Calculated properties

Sn₃GeTe₂S₂Se₄, sheet; r²SCAN (remark: doubtful: it includes the strain energy of another functional's geometry); ΔE_mix vs. isostructural 2D Sn₃GeS₄Se₄ and 2D Sn₃GeTe₄Se₄ 5.628 meV/atom
Sn₃GeTe₃SSe₄, sheet; PET-OMat-S (machine-learned potential) (remark: doubtful: the cell and its end members may not have kept one structure); ΔE_mix vs. isostructural 2D Sn₃GeS₄Se₄ and 2D Sn₃GeTe₄Se₄ 1.605 meV/atom